First-principles data

| Compound | Symmetry | System | Functional | Remark | Binding energy of interstitial Cl to the vacancy (positive if they attract, without zero-point energy) [eV] | Binding energy of interstitial Cl to the vacancy (positive if they attract, with zero-point energy from r2SCAN) [eV] |
|---|---|---|---|---|---|---|
| NiAl | Pm-3m | Cl trapped at a vacancy of Al, Cl next to 8 Ni and 5 Al | PBEsol on rescaled r²SCAN geometries | not checked against measurements; the small cell strains the interstitial, raising its energy; the lone vacancy reconstructs, with one Ni atom moved from its own site to a site of Al | 3.82 | 3.86 |